Computed values

LDA gives tetragonal MgPbSeS in #109 (remark: doubtful: it includes the strain energy of another functional's geometry) a formation energy of -0.90 eV/atom. WC gives trigonal PtPdTe4 in #164 (remark: doubtful: the average over energy may be far from the value at the Fermi level itself, and can even change the other way) a density of states within about 0.2 eV of the Fermi level of 0.466 states/eV per atom. r²SCAN gives orthorhombic K2TaNbO6 in #44 (under biaxial strain of -2% in the (010) plane) a volume of 12.4 Å³/atom. r²SCAN predicts that AlN (aluminum nitride) (sheared by +1.5% between the [0001] and [1-100] axes) has a mean distance to the nearest neighbour of 1.884 Å, a shortest distance from Al to its first shell of neighbours of 1.883 Å and a longest distance from Al to its first shell of neighbours of 1.899 Å. HSE06 gives omega-phase titanium (+0.75% [0001] uniaxial strain) a density of states within about 0.2 eV of the Fermi level of 0.447 states/eV per atom, a mean Fermi velocity of 2.234 10⁵ m/s, an energy relative to the unstrained cell of 1.040 meV/atom and a uniaxial stress, positive in tension of 2.177 GPa. r²SCAN predicts that cubic V2MoFe in #225 has a volume of 12.8 Å³/atom. PBEsol+U predicts that trigonal Eu2O2Se in #164 (-3% [11-20] uniaxial strain) has a calculated band gap of 0.00 eV. PET-MAD-S 1.6 (machine-learned potential) predicts that orthorhombic Hg6S5Se in #25 has a bulk modulus of 52 GPa.